DFT results

According to transition-state theory on HSE06-D3(BJ)//r2SCAN+rVV10, the reaction Mo(CO)6 → Mo(CO)5* + CO on chlorinated monoclinic HfO2(-111), with 2.3 terminal Cl and 6.9 bridging Cl per nm² (1.31 nm² cell, gas at 10 Pa) (remark: not checked against measurements; includes the strain of a crowded layer) has an Arrhenius-form activation energy for release of the gaseous product from the surface at 250 °C of 0.11 eV and a log10 of the desorption rate constant of the gaseous product in s⁻¹ at 250 °C of 12.5. According to transition-state theory on r2SCAN+rVV10, the reaction O-H* + MoOCl4 → O-MoOCl3* + HCl on hydroxylated rutile-type SnO$_{2}$(110) with 4.7 μ1-OH and 4.7 μ2-OH per nm² (lateral cell area 1.29 nm², under 10 Pa of gas) (remark: not checked against measurements; a lower, reacted state exists; other bonds change too; sensitive to the slab's thickness) has an Arrhenius-form activation energy for release of the gaseous product from the surface at 250 °C of 0.39 eV, a lg(A/s⁻¹), desorption of the gaseous product, T = 250 °C of 14.6 and a log10 of the desorption rate constant of the gaseous product in s⁻¹ at 250 °C of 10.8. At the transition-state theory on r2SCAN+rVV10 level, the reaction C4H11O3Si* + H2 → Si(nBu)(OH)3 + H* at a full inhibitor layer of butyltrihydroxysilane (bound by Si(nBu)(OH)3 → SiC4H11O3* + ½ H2; 5.4 per nm²) on clean (111) facet of Cu (lateral cell area 1.48 nm², under 10 Pa of gas) (remark: this method missed its lab check on layers' densities and losses; may be too slow, as its settled product isn't used; other bonds change too; the reference surface relaxed to a lower form) shows an Arrhenius-form activation energy for release of the gaseous product from the surface at 250 °C of 1.46 eV, a lg(A/s⁻¹), desorption of the gaseous product, T = 250 °C of 22.1 and a log10 of the desorption rate constant of the gaseous product in s⁻¹ at 250 °C of 8.0. According to transition-state theory on rev-vdW-DF2//r2SCAN+rVV10, the reaction MoH2(C5H5)* + H2 → MoH3* + CpH on hydroxylated monoclinic ZrO2(-111), with 4.5 bridging OH per nm², carrying the product of O-H* + MoCp2H2 → O-MoH2(C5H5)* + CpH (lateral cell area 1.33 nm², under 10 Pa of gas) (remark: not checked against measurements) has an Arrhenius-form activation energy for release of the gaseous product from the surface at 250 °C of 1.40 eV and a log10 of the desorption rate constant of the gaseous product in s⁻¹ at 250 °C of 4.6. At the transition-state theory on rev-vdW-DF2//r2SCAN+rVV10 level, the reaction Ru(chd)(CO)2* + H2 → Ru(chd)(CO)2(H2) (which leaves the surface) on Ru(chd)(CO)$_{2}$*-decorated amorphous Al$_{2}$O$_{3}$ (7.2 OH per nm²), made by Ru(chd)(CO)$_{3}$ → Ru(chd)(CO)$_{2}$* + CO (lateral cell area 1.11 nm², under 10 Pa of gas) (remark: not checked against measurements; one patch of a glass that a learned potential made; the slab has a lower form) shows an Arrhenius-form activation energy for release of the gaseous product from the surface at 250 °C of 0.56 eV and a log10 of the desorption rate constant of the gaseous product in s⁻¹ at 250 °C of 12.0. At the transition-state theory on ωB97M-V//r2SCAN+rVV10 level, the reaction C4H7O2* + H2O → nPrCOOH + OH* at a full inhibitor layer of butanoic acid (bound by nPrCOOH + OH* → C4H7O2* + H2O; 3.4 per nm²) on a-SiO$_{2}$ (4.1 OH/nm²) (lateral cell area 1.45 nm², under 10 Pa of gas) (remark: r2SCAN+rVV10 missed its lab check on layers' densities and losses; one patch of a glass that a learned potential made; the slab has a lower form) shows an Arrhenius-form activation energy for release of the gaseous product from the surface at 250 °C of 1.08 eV and a log10 of the desorption rate constant of the gaseous product in s⁻¹ at 250 °C of 8.6. At the transition-state theory on r2SCAN+rVV10 level, the reaction C4H10N* + H2 → BuNH2 + H* at a full inhibitor layer of butylamine (bound by BuNH2 → C4H10N* + ½ H2; 5.9 per nm²) on clean (110) facet of Mo (lateral cell area 1.54 nm², under 10 Pa of gas) (remark: this method missed its lab check on layers' densities and losses) shows an Arrhenius-form activation energy for release of the gaseous product from the surface at 250 °C of 1.07 eV, a lg(A/s⁻¹), desorption of the gaseous product, T = 250 °C of 18.0 and a log10 of the desorption rate constant of the gaseous product in s⁻¹ at 250 °C of 7.7. According to transition-state theory on HSE06-D3(BJ)//r2SCAN+rVV10, the reaction Mo(CO)2(NO)* + H2 → Mo(CO)(NO)(H2)* + CO on amorphous WO3 with 4.1 OH per nm² (a model of tungsten's native oxide), carrying the product of O-H* + Mo(MeCp)(CO)2(NO) → O-Mo(CO)2(NO)* + MeCpH (1.46 nm² cell, gas at 10 Pa) (remark: not checked against measurements; one patch of a glass that a learned potential made; the precursor's own reaction is doubtful) has an Arrhenius-form activation energy for release of the gaseous product from the surface at 250 °C of 0.12 eV and a log10 of the desorption rate constant of the gaseous product in s⁻¹ at 250 °C of 12.7. At the transition-state theory on rev-vdW-DF2//r2SCAN+rVV10 level, the reaction O-H* + Ru(EtCp)2 → O-Ru(EtCp)* + EtCpH (Ru(EtCp)2 = bis(ethylcyclopentadienyl)ruthenium) at a full inhibitor layer of acetic acid (bound by AcOH + OH* → C2H3O2* + H2O; 4.1 per nm²), less one molecule per cell, on a-MoO$_{3}$ with 4.1 OH/nm² (Mo native oxide model) (lateral cell area 1.46 nm², under 10 Pa of gas) (remark: not checked against measurements; one patch of a glass that a learned potential made; the reference layer relaxed to a lower form; with estimated vibrations) shows an Arrhenius-form activation energy for release of the gaseous product from the surface at 250 °C of 1.40 eV and a log10 of the desorption rate constant of the gaseous product in s⁻¹ at 250 °C of 5.2. According to transition-state theory on rev-vdW-DF2//r2SCAN+rVV10, the reaction RuEt(CO)2* + H2 → RuH(CO)2* + C2H6 on wurtzite CoO(0001) with 5.7 bridging OH per nm² (a model of cobalt's native oxide), carrying the product of O-H* + RuCpEt(CO)2 → O-RuEt(CO)2* + CpH (1.40 nm² cell, gas at 10 Pa) (remark: not checked against measurements; this method nearly closes the oxide's gap) has an Arrhenius-form activation energy for release of the gaseous product from the surface at 250 °C of 0.12 eV and a log10 of the desorption rate constant of the gaseous product in s⁻¹ at 250 °C of 12.6. According to transition-state theory on r2SCAN+rVV10, the reaction [C4H9S]* + MoCl5 → Cl* + [C4H9S]MoCl4 at a full inhibitor layer of butanethiol (bound by BuSH → C4H9S* + ½ H2; 6.1 per nm²) on clean (110) facet of W (lateral cell area 1.48 nm², under 10 Pa of gas) (remark: not checked against measurements; each molecule is taken to wait as the bound ion; other bonds change too; the separated products may be too high; with estimated vibrations) has an Arrhenius-form activation energy for release of the gaseous product from the surface at 400 °C of 1.28 eV, a lg(A/s⁻¹), desorption of the gaseous product, T = 400 °C of 20.5 and a log10 of the desorption rate constant of the gaseous product in s⁻¹ at 400 °C of 11.0. According to transition-state theory on r2SCAN+rVV10, the reaction Co(CO)2(C5H4)* + H2 → Co(CO)(C5H4)(H2)* + CO (with the co-reactant's H-H bond parted) on Cu2O(100) with 5.6 bridging OH per nm² (a model of copper's native oxide), carrying the product of CoCp(CO)2 → C7H4CoO2* + H* (by C-H scission) (lateral cell area 1.43 nm², under 10 Pa of gas) (remark: not checked against measurements; the precursor's own reaction is doubtful; with estimated vibrations) has an Arrhenius-form activation energy for release of the gaseous product from the surface at 250 °C of 0.17 eV, a lg(A/s⁻¹), desorption of the gaseous product, T = 250 °C of 14.2 and a log10 of the desorption rate constant of the gaseous product in s⁻¹ at 250 °C of 12.6. According to transition-state theory on optB88-vdW//r2SCAN+rVV10, the reaction N-H* + SiMe3(NMe2) → N-SiMe3* + HNMe2 (SiMe3(NMe2) = (dimethylamino)trimethylsilane) on θ-phase TaN(0001) capped by one monolayer of NH in the next N positions (lateral cell area 0.89 nm², under 10 Pa of gas) (remark: not checked against measurements; a structure isn't fully relaxed; its electronic state is in doubt) has an Arrhenius-form activation energy for release of the gaseous product from the surface at 250 °C of 0.42 eV and a log10 of the desorption rate constant of the gaseous product in s⁻¹ at 250 °C of 11.9. At the transition-state theory on optB88-vdW//r2SCAN+rVV10 level, the reaction Ru(EtCp)* + H2 → RuH* + EtCpH on AlN(0001), with NH2 on three in four of the top Al atoms and NH3 on the rest, carrying the product of N-H* + Ru(EtCp)(dmpd) → N-Ru(EtCp)* + Hdmpd (lateral cell area 1.00 nm², under 10 Pa of gas) (remark: not checked against measurements; a structure isn't fully relaxed; the polar slab has an unscreened field; the precursor's own reaction is doubtful) shows an Arrhenius-form activation energy for release of the gaseous product from the surface at 250 °C of 2.20 eV and a log10 of the desorption rate constant of the gaseous product in s⁻¹ at 250 °C of -2.7. According to transition-state theory on optB88-vdW//r2SCAN+rVV10, the reaction C2H3O2* + H2O → AcOH + OH* at a full inhibitor layer of acetic acid (bound by AcOH → C2H3O2* + ½ H2; 7.2 per nm²) on clean (111) facet of Pt (lateral cell area 1.67 nm², under 10 Pa of gas) (remark: r2SCAN+rVV10 missed its lab check on layers' densities and losses) has an Arrhenius-form activation energy for release of the gaseous product from the surface at 250 °C of 1.12 eV and a log10 of the desorption rate constant of the gaseous product in s⁻¹ at 250 °C of 6.1. According to transition-state theory on ωB97M-V//r2SCAN+rVV10, the reaction N-H* + Hf(MeCp)2Me(OMe) → N-Hf(MeCp)2Me* + MeOH (Hf(MeCp)2Me(OMe) = methoxo(methyl)bis(methylcyclopentadienyl)hafnium) on non-crystalline Si$_{3}$N$_{4}$ with areal densities of 4.3 F and 4.3 NH per square nanometre (lateral cell area 1.16 nm², under 10 Pa of gas) (remark: not checked against measurements; its edge-sharing tetrahedra may be unusually reactive; one patch of a glass that a learned potential made; the slab has a lower form; with estimated vibrations) has an Arrhenius-form activation energy for release of the gaseous product from the surface at 250 °C of 0.54 eV and a log10 of the desorption rate constant of the gaseous product in s⁻¹ at 250 °C of 11.0.